{"formula": "β-Si3N4(0001) with 6.0 OH and 6.0 NH per nm², carrying the product of O-H* + Ru(EtCp)(NC4H4) → O-Ru(EtCp)* + pyrrole", "case": "H2 adsorbed, 1.50 nm² cell, gas at 10 Pa", "xc": "transition-state theory on rev-vdW-DF2//r2SCAN+rVV10", "remark": "not checked against measurements; the slab has a lower form", "log10 of the equilibrium fractional coverage by the intact molecule, ignoring reactions (250 °C)": -5.9}
{"formula": "bare W(110)", "case": "bis(ethylcyclopentadienyl)ruthenium adsorbed on a full inhibitor layer of butanethiol (bound by BuSH → C4H9S* + ½ H2; 6.1 per nm²), less one molecule per cell,, 1.48 nm² cell, gas at 10 Pa", "xc": "transition-state theory on r2SCAN+rVV10", "remark": "not checked against measurements; the reference layer relaxed to a lower form; with estimated vibrations", "log10 of the equilibrium fractional coverage by the intact molecule, ignoring reactions (250 °C)": -9.5}
{"formula": "Cu (110), bare", "case": "MoO2Cl2 adsorbed on a full inhibitor layer of butanethiol (bound by BuSH → C4H9S* + ½ H2; 5.6 per nm²), 1.08 nm² slab cell, gas phase at 10 Pa", "xc": "transition-state theory on r2SCAN+rVV10", "remark": "not checked against measurements; with estimated vibrations", "log10 of the equilibrium fractional coverage by the intact molecule, ignoring reactions (400 °C)": -10.0}
{"formula": "amorphous SiO2 with a methylated surface, used as a model of SiOCH, having 2.8 Si-CH3 and 1.4 OH per square nanometer", "case": "bis(hexafluoroacetylacetonato)copper adsorbed, 2.90 nm² slab cell, gas phase at 10 Pa", "xc": "transition-state theory on HSE06-D3(BJ)//r2SCAN+rVV10", "remark": "not checked against measurements; one patch of a glass that a learned potential made; the slab may have a lower form", "log10 of the equilibrium fractional coverage by the intact molecule, ignoring reactions (250 °C)": -4.7}
{"formula": "Si(100)-2×1 fully covered by H–Si–Si–NH2 dimers with the same orientation along the row", "case": "bis(ethylcyclopentadienyl)ruthenium adsorbed on a full inhibitor layer of butanethiol (bound by BuSH + NH2* → C4H9S* + NH3; 3.4 per nm²), less one molecule per cell,, 1.18 nm² slab cell, gas phase at 10 Pa", "xc": "transition-state theory on optB88-vdW//r2SCAN+rVV10", "remark": "not checked against measurements; crowded by its periodic images; with estimated vibrations", "log10 of the equilibrium fractional coverage by the intact molecule, ignoring reactions (250 °C)": -1.3}
{"formula": "Co (0001), bare", "case": "bis(cyclopentadienyl)ruthenium adsorbed, 0.84 nm² slab cell, gas phase at 10 Pa", "xc": "transition-state theory on rev-vdW-DF2//r2SCAN+rVV10", "remark": "this method missed its lab check on desorption; crowded by its periodic images; the adsorbed molecule has a nearly broken bond", "log10 of the equilibrium fractional coverage by the intact molecule, ignoring reactions (250 °C)": -0.1}
{"formula": "bare TiN(100)", "case": "tricarbonyl(trimethylenemethane)ruthenium adsorbed on a full inhibitor layer of iodoethane (bound by EtI → C2H5* + I*; 1.7 per nm²), 1.78 nm² cell, gas at 10 Pa", "xc": "transition-state theory on rev-vdW-DF2//r2SCAN+rVV10", "remark": "not checked against measurements; its electronic state is in doubt; with estimated vibrations", "log10 of the equilibrium fractional coverage by the intact molecule, ignoring reactions (250 °C)": -4.8}
{"formula": "amorphous MoO3 with 4.1 OH per nm² (a model of molybdenum's native oxide), carrying the product of MoOCl4 → MoOCl3* + Cl*", "case": "H2 adsorbed, 1.46 nm² slab cell, gas phase at 10 Pa", "xc": "transition-state theory on r2SCAN+rVV10", "remark": "not checked against measurements; one patch of a glass that a learned potential made; the precursor's own reaction is doubtful", "log10 of the equilibrium fractional coverage by the intact molecule, ignoring reactions (250 °C)": -6.7}
{"formula": "Ru(0001), with a quarter layer of O in hcp hollows (2×2)", "case": "bis(ethylcyclopentadienyl)ruthenium adsorbed on a full inhibitor layer of aniline (bound by aniline → C6H6N* + ½ H2; 4.0 per nm²), less one molecule per cell,, 1.76 nm² cell, gas at 10 Pa", "xc": "transition-state theory on rev-vdW-DF2//r2SCAN+rVV10", "remark": "not checked against measurements; with estimated vibrations", "log10 of the equilibrium fractional coverage by the intact molecule, ignoring reactions (250 °C)": -9.0}
{"formula": "N-MoOF3* on AlN(0001) (surface Al terminated by 75% NH2 and 25% NH3), formed by reaction of MoOF4 with N-H* and elimination of HF", "case": "H2 adsorbed, 1.00 nm² slab cell, gas phase at 10 Pa", "xc": "transition-state theory on HSE06-D3(BJ)//r2SCAN+rVV10", "remark": "not checked against measurements; the polar slab has an unscreened field; the precursor's own reaction is doubtful; the reference surface relaxed to a lower form", "log10 of the equilibrium fractional coverage by the intact molecule, ignoring reactions (250 °C)": -7.9}
{"formula": "hydroxylated ZrO2(-111) in the monoclinic phase, with 4.5 bridging OH/nm²", "case": "tricarbonyl(trimethylenemethane)ruthenium adsorbed on a full inhibitor layer of ethanol (bound by EtOH + OH* → C2H5O* + H2O; 4.5 per nm²), less one molecule per cell,, 1.33 nm² slab cell, gas phase at 10 Pa", "xc": "transition-state theory on HSE06-D3(BJ)//r2SCAN+rVV10", "remark": "not checked against measurements; with estimated vibrations", "log10 of the equilibrium fractional coverage by the intact molecule, ignoring reactions (250 °C)": -4.9}
{"formula": "Mo (110), bare", "case": "Mo(CO)6 adsorbed on a full inhibitor layer of hexanethiol (bound by HexSH → C6H13S* + ½ H2; 5.9 per nm²), 1.54 nm² slab cell, gas phase at 10 Pa", "xc": "transition-state theory on r2SCAN+rVV10", "remark": "not checked against measurements; with estimated vibrations", "log10 of the equilibrium fractional coverage by the intact molecule, ignoring reactions (250 °C)": -9.7}